First-principles data

- Pt4 cluster adsorbed on clean ZrN(100), unreacted with the surface: r2SCAN+rVV10 (remark: this method missed its lab check) energy of the heaped or upright form less the flat-lying form 0.59 eV
- near-interfacial V_O in an amorphous HfO₂/InGaZnO₄ bilayer, both layers amorphous, a-HfO₂ side, 5.6 Å from interface 2, site with 3 Hf nearest neighbors: HSE (remark: one site in one model; shallow levels aren't counted; the defect moves or rebonds away from this site; a lower structure may be missing) q for E_VBM ≤ EF ≤ E_CBM in a-InGaZnO₄ 2 e
- clean (0001) surface of cobalt, reaction Mo(C6H6)2 → C12H11Mo* + H* (by C-H scission), 0.84 nm² supercell, gas pressure 10 Pa: transition-state theory on rev-vdW-DF2//r2SCAN+rVV10 (remark: this method missed its lab check on sticking probabilities; a higher saddle may lie on the way; a structure isn't fully relaxed; crowded by its periodic images) log10 of the reactive sticking probability at 250 °C 0.0
- Si(100)-(2×1):F with one F per dimer atom, etch step (*Ge)(*Si)(*SiF)SiF + HF(g) → (*Si)(*SiF)SiF2 + *GeH (HF breaking the Si-Ge back bond; Ge in place of one of the site's Si neighbours), lateral cell size: 1.18 nm²: r2SCAN+rVV10 (remark: its k-points omit Γ, so the gap may be too wide) computed thin-slab bandgap (before the etch step, surface states included) 1.43 eV, computed band gap of the thin slab at the transition state, including surface states 1.33 eV, computed electronic gap of the thin slab model with surface-bound products, counting surface states 1.54 eV